Calculated properties

silylation channel of the gas-phase CoCl2 + Si2H6 reaction leading to Co(SiH3)Cl + SiH3Cl; CCSD(T)//ωB97X-D3(BJ) (remark: not checked against measurements); molar reaction enthalpy Δ_rH at T = 298 K 54.4 kJ mol⁻¹
F-terminated m-ZrO2(-111) (18.0 F nm⁻²), ligand transfer F* + Si(CH3)3(NMe2) → NMe2* + SiF(CH3)3, which hands NMe2 to a top Zr atom (originally bonded to 5 F and 3 O), lateral cell area of 1.33 nm²; r2SCAN+rVV10 (remark: the starting site has a lower form; the surface is metastable, as it has a lower form); length of the newly formed N-Zr bond in the product 1.98 Å
GaAs (110) surface, otherwise clean, reaction In(CH3)2* → InCH3* + CH3* (decomposition of an adsorbed fragment; the group's CH3 moves to a surface Ga atom that is three or more bonds from its site, and its In atom bonds to a surface As atom that is two bonds from its site) at two bonded surface atoms (Ga-CH3 and As-In(CH3)2), 1.35 nm² slab cell; RPBE//r2SCAN+rVV10 (remark: r2SCAN+rVV10 missed its lab check on barriers; the saddle covers only part of the step; the surface rearranged as it relaxed); activation barrier relative to the start of the reaction pathway 0.36 eV
the reaction SiHCl3* → SiCl3* + H* on Si-terminated NbSi2(10-12) precovered with 7.8 CH3 per nm², 1.53 nm² cell; harmonic transition-state theory on rev-vdW-DF2 (remark: this method missed its lab check on clean surfaces' barriers; the surface itself rearranges; the layer rearranges into a higher form than its reference, and a lower one may exist; may include a further rebuilding of the surface; the saddle is mainly another motion than the bond's breaking; may be too fast, as any rise to the separated fragments isn't counted); lg(k_fwd/s⁻¹) at 200 °C 0.4; lg(k_fwd/s⁻¹) at 300 °C 2.4; lg(k_fwd/s⁻¹) at 400 °C 3.8; log10(s_r) at 300 °C, with s_r the reactive sticking coefficient without blocking by the layer -11.1
amorphous In-Ga oxide (In:Ga = 2:1), H atom (neighbours In at 1.85 Å (which has 5 O), In at 2.05 Å (5 O), In at 2.13 Å (6 O); nearest O at 2.39 and 2.40 Å) at interstitial H (charge -1; as H on metal; nearest metals In at 1.8 Å, In at 2.0 Å, In at 2.1 Å, Ga at 3.2 Å and In at 3.5 Å); HSE06 on r2SCAN geometries (remark: such values missed their lab check, which had only other elements; a learned potential made the glass; usually not the lowest form at this charge; the sign means little, as η is near 1); NQCC C_Q for ²H -0.045 MHz; EFG asymmetry parameter η 0.91
CH2CCH2(ads) on NiAl(100) with Al termination; optB88-vdW//rev-vdW-DF2 (remark: the same calculation in rev-vdW-DF2 missed its lab check on binding energies); adsorption free energy in the harmonic approximation at 200 °C and 10 Pa -1.52 eV; adsorption free energy in the harmonic approximation at 300 °C and 10 Pa -1.25 eV; adsorption free energy in the harmonic approximation at 400 °C and 10 Pa -0.98 eV
amorphous Ga-Zn mixed oxide with a molar Ga-to-Zn ratio of 5:1, Ga atom (with a share of the trapped electrons; neighbours O at 1.86, 1.91 and 1.93 Å; nearest metal Ga at 2.54 Å; 3.04 Å from the defect) at interstitial H (charge -1; as a hydroxyl; nearest metals Ga at 2.3 Å, Ga at 2.3 Å, Zn at 3.0 Å, Ga at 3.0 Å and Ga at 3.1 Å); LAK on r2SCAN geometries (remark: such values missed their lab check; a learned potential made the glass; the structure isn't a minimum in HSE06; metals trap two of the electrons); ⁷¹Ga NMR quadrupolar coupling parameter C_Q -19.5 MHz; EFG asymmetry parameter η 0.38
hydroxylated α-Al2O3(0001) with a bridging OH density of 15.3 nm⁻², those unreacted O-H bonds that were held in place (12 per cell) around the step O-H* + O-MoF5* → (O)2MoF4* + HF (earlier: MoF6 binds at O-H and loses F as HF), lateral cell size 1.4 nm²; finite-field PBEsol (remark: not checked against measurements; the product may have lower forms; each bond is taken as a local mode); ΣI_IR of their stretches (after the step, E ∥ surface normal) 89 km/mol
thermal ALD of NiSi on Ni/Si-terminated NiSi(111) from Ni(iPr-amd)2, then SiH4, doses: 10 Pa for 2 s then 100 Pa for 10 s, with 5 s purges, iPr-amd: N,N'-diisopropylacetamidinate; a mean-field microkinetic model on rev-vdW-DF2 (worse than guessing on published processes) (remark: this model missed its lab check; growth from the precursor alone may be false; the precursor already loosens a ligand as it lands; the model has no sink for the precursor's carbon, so any that stays limits growth; no growth of NiSi, with solid SiC favoured; that may be false, as this functional puts deposition too far uphill); net growth per cycle (GPC) of Si at 300 °C 0.0090 atoms/nm²
GaAl3P4 in P-43m, Zr on Ga's site, an ordered alloy; r2SCAN with HSE06 band edges + a polaron self-interaction correction (remark: this method missed its lab check on levels); 0–0 transition energy for hole capture starting from charge state 0 1.63 eV; structural relaxation energy after a defect of charge 0 captures a hole 0.12 eV; luminescence band width at 300 K for capture of a hole by the defect with charge 0 0.18 eV
CH3 on CoAl(110), Al/Co-terminated, precovered with CH3 at 7.7 nm⁻², simulation cell of 0.91 nm² in the surface plane; rev-vdW-DF2 (remark: the program warned about an electronic state); q_Bader(ads) -0.52 e; ΔWF on adsorption 0.02 eV; highest harmonic wavenumber of the adsorbate 2962 cm⁻¹
γ-InSe:Cl (R3m) with 6.25% of Se replaced by Cl (1.1 × 10^21 cm^-3), bulk layered crystal, periodic array of neutral dopants, site beside 3 In (in its layer's upper half, along z), at the undoped r2SCAN+rVV10 lattice; r2SCAN+rVV10 (remark: not checked against measurements; rough, as the carriers share unlike valleys); mean normal strain (ε_xx + ε_yy + ε_zz)/3 on freeing the cell 0.039 %; eigenstrain along the c axis 0.020 %; fractional change in lattice spacing normal to c if the supercell were relaxed 0.049 %; linear lattice strain per unit dopant concentration 0.37 Å³; theoretical band gap change due to dopant-induced lattice strain alone -0.006 eV
gas-phase dissociative ionization e⁻ + TiPh(OMe)3 → TiPh(OMe)2 + OCH3⁺ (rearranged) + 2 e⁻; B2GP-PLYP-D3(BJ)//ωB97X-D3(BJ) (remark: not checked against measurements); thermochemical threshold at 0 K 11.62 eV
2-atom Ag cluster on the Rh(111) surface, lowest-energy flat-lying configuration; PBEsol; d_min(Ag-Ag) in the cluster 2.77 Å; shortest adsorbate–Rh(surface) distance 2.70 Å; net Bader charge of the cluster 0.17 e; sum of the Hirshfeld spin moments of the cluster atoms 0.0 Bohr magnetons; E_adh (vs. isolated cluster at its as-adsorbed geometry, positive if bound) 3.96 eV
(110)-oriented silicon with hydrogen surface termination outside the reaction site, gain peak (mostly the Si-H stretch of SiH3 bonded to Si; the lower in wavenumber of 2 such) in the infrared difference spectrum (after less before, reacting groups only, field normal to the surface, 20 cm-1 line width) of the step SiH3CH3(g) → SiH3* + CH3* (at two bonded surface atoms (bare Si and bare Si)), lateral cell size 1.3 nm²; r2SCAN+rVV10 (remark: not checked against measurements; the product may have lower forms); integrated absorption intensity A gained per cell, as for one IR line of equal height 30 km/mol
non-crystalline In–Ga–Zn oxide with [In]:[Ga]:[Zn] = 1:2:1, O atom (bonded to 3 Ga; 3.76 Å from the defect) at interstitial H (charge +1; as a hydroxyl; nearest metals Ga at 2.4 Å, Ga at 2.4 Å, Zn at 2.6 Å, Zn at 2.7 Å and In at 2.8 Å); HSE06 on r2SCAN geometries (remark: such values missed their lab check; a learned potential made the glass); NQCC C_Q for ¹⁷O 6.48 MHz